[PBEsol] BeCu2GeS4 (space group I-42m) (remark: doubtful): effective mass of electrons = 0.40 m_0
[HSE06] Ag2GaAlO4 (space group Pnnm): calculated energy gap = 2.51 eV